First-principles data

SnBaLi2Te2Se2 [Fmm2, no. 42], using the Li2SrSnTe2Se2 cell parameters
functional: N12-SX
theoretical min. direct gap: 1.760 eV